DFT results

Formula	Symmetry	Method	Occupation n_2p per F atom	F 2p-band center vs. VBM (occupied states) [eV]
NiHgBaF6	P-31c	r2SCAN+U	5.8	-2.57